Calculated properties

| formula | symmetry | system | functional | remark | result |
|---|---|---|---|---|---|
| carbon dioxide | Ima2 | +2% biaxial (010) strain at constant perpendicular cell length | DFT (PBEsol) | - | strain-induced change in total energy 8.498 meV per atom; average in-plane stress (tensile positive) 7.738 GPa |
| In5AlN6 | P-4m2 | +2.25% biaxial (001) strain at constant perpendicular cell length | DFT (PBEsol) | - | strain-induced change in total energy 12.76 meV per atom; average in-plane stress (tensile positive) 6.434 GPa |
| Mg2ZnO3 | P-3m1 | -1.2% biaxial strain in the (0001) plane | DFT-LDA | - | strain-induced change in total energy 3.323 meV per atom; average in-plane stress (tensile positive) -4.867 GPa |
| Tl2SnCl6 | Fm-3m | -3.6% biaxial strain in the (001) plane, other dimensions held | r2SCAN meta-GGA | - | strain-induced change in total energy 10.90 meV per atom; average in-plane stress (tensile positive) -1.964 GPa |
| CuO | P42/mmc | -2% uniaxial strain along [100] | PET-OMat-S (machine-learned potential) | - | strain-induced change in total energy 2.108 meV per atom; tension-positive uniaxial stress -3.120 GPa |
| Ge4SSe3 | Pm | uniaxial strain ∥ [001]: +0.5% | DFT-LDA | - | strain-induced change in total energy 0.113 meV per atom; tension-positive uniaxial stress 0.338 GPa |
| Mg2GeSiO6 | Cc | uniaxial strain ∥ [010]: +1.2% | SevenNet-l3i5 (machine-learned potential) | - | strain-induced change in total energy 0.511 meV per atom; tension-positive uniaxial stress 1.156 GPa |
| W2SeTe3 | - | two-dimensional crystal, uniaxially strained in-plane by +3%, normal to a shortest lattice vector, remaining dimensions unchanged | PET-OMat-S (machine-learned potential) | - | strain-induced change in total energy 8.095 meV per atom; uniaxial membrane stress (negative in compression) 2.397 N/m |
| Mg6ZnO7 | C2/m | +1% biaxial strain in the (100) plane | SevenNet-l3i5 (machine-learned potential) | - | strain-induced change in total energy 1.911 meV per atom; average in-plane stress (tensile positive) 3.125 GPa |
| TiAsCl | P3m1 | +0.5% (0001) biaxial strain | PBE+D3(BJ) | - | strain-induced change in total energy 0.263 meV per atom; average in-plane stress (tensile positive) 0.610 GPa |
| Pt4Pd | R-3m | +0.8% biaxial strain in the (0001) plane | PET-MAD-S 1.6 (machine-learned potential) | - | strain-induced change in total energy 1.180 meV per atom; average in-plane stress (tensile positive) 1.510 GPa |
| CuZr | Pm-3m | +2% biaxial strain in the (111) plane, other dimensions held | PET-OMat-S (machine-learned potential) | - | strain-induced change in total energy 10.55 meV per atom; average in-plane stress (tensile positive) 4.668 GPa |
| Mg4SeTe3 | P3m1 | -1% (0001) biaxial strain | PW91 | - | strain-induced change in total energy 1.385 meV per atom; average in-plane stress (tensile positive) -0.642 GPa |
| Mo6PtAl | Pm-3 | [111] axis strained by +2.25%, remaining dimensions unchanged | MACE-MPA-0 (machine-learned potential) | - | strain-induced change in total energy 8.290 meV per atom; tension-positive uniaxial stress 7.320 GPa |
| Ge3Si3N8 | Pm | +0.75% biaxial strain in the (001) plane | DFT (PBEsol) | doubtful | strain-induced change in total energy 1.517 meV per atom |
| GeSn2N4 | P21/m | +3% biaxial (001) strain at constant perpendicular cell length | DFT (PBE) | - | strain-induced change in total energy 22.89 meV per atom; average in-plane stress (tensile positive) 7.443 GPa |
| CdHg3Se4 | P-43m | -1.5% (001) biaxial strain | DFT-LDA | - | strain-induced change in total energy 1.570 meV per atom; average in-plane stress (tensile positive) -0.627 GPa |
| ZrSnSe4 | - | two-dimensional crystal, uniaxial strain of +2% in the sheet plane, transverse to the shortest primitive vector | PET-OMat-S (machine-learned potential) | - | strain-induced change in total energy 2.354 meV per atom; uniaxial membrane stress (negative in compression) 0.876 N/m |
| NaLi7O4 | Cm | +0.5% (010) biaxial strain | SevenNet-l3i5+D3(BJ) (machine-learned potential) | - | strain-induced change in total energy 0.199 meV per atom; average in-plane stress (tensile positive) 0.730 GPa |
| GeTi3O8 | R3m | +3.6% (0001) biaxial strain | DFT (PBEsol) | - | strain-induced change in total energy 21.73 meV per atom; average in-plane stress (tensile positive) 4.349 GPa |
| Ge2BiSbTe5 | R3m | -1.5% (0001) biaxial strain | DFT-LDA | - | strain-induced change in total energy 3.348 meV per atom; average in-plane stress (tensile positive) -1.135 GPa |
| Hf3V2N5 | R-3m | +2% (0001) biaxial strain | SevenNet-0 (machine-learned potential) | - | strain-induced change in total energy 7.496 meV per atom; average in-plane stress (tensile positive) 5.952 GPa |
| Ga4PAsSb2 | Cm | -0.8% (001) biaxial strain | SevenNet-0 (machine-learned potential) | - | strain-induced change in total energy 0.698 meV per atom; average in-plane stress (tensile positive) -0.553 GPa |
| CdZn3O4 | R3m | +1.5% biaxial (0001) strain at constant perpendicular cell length | DFT (PBEsol) | - | strain-induced change in total energy 4.653 meV per atom; average in-plane stress (tensile positive) 3.963 GPa |
| CdZnCl4 | - | two-dimensional crystal, +1% in-plane biaxial strain | PET-OMat-S (machine-learned potential) | - | strain-induced change in total energy 1.133 meV per atom; mean normal membrane stress (tension positive) 0.438 N/m |
| In2CS | P3m1 | +1% biaxial strain in the (0001) plane | MACE-MPA-0 (machine-learned potential) | - | strain-induced change in total energy 1.523 meV per atom; average in-plane stress (tensile positive) 1.104 GPa |
| bct indium | - | +3.6% (001) biaxial strain | DFT (PBE) | doubtful | strain-induced change in total energy 8.495 meV per atom |
| Ni5Te8 | P-3m1 | +1.6% biaxial strain in the (11-20) plane | PET-OMat-S (machine-learned potential) | - | strain-induced change in total energy 3.313 meV per atom; average in-plane stress (tensile positive) 1.479 GPa |
| SnGe3Si8 | P3m1 | +1.2% biaxial strain in the (0001) plane | MACE-MPA-0 (machine-learned potential) | - | strain-induced change in total energy 3.227 meV per atom; average in-plane stress (tensile positive) 1.885 GPa |
| InGaTeSe | Ima2 | uniaxial strain ∥ [100]: -1% | MACE-MPA-0 (machine-learned potential) | - | strain-induced change in total energy 0.491 meV per atom; tension-positive uniaxial stress -0.534 GPa |
| WCo7 | Pmm2 | +1.5% biaxial strain in the (100) plane | DFT (PBE) | doubtful | strain-induced change in total energy 6.013 meV per atom |
| alumina | R-3 | -4.5% (0001) biaxial strain | SevenNet-0 (machine-learned potential) | - | strain-induced change in total energy 66.68 meV per atom; average in-plane stress (tensile positive) -27.64 GPa |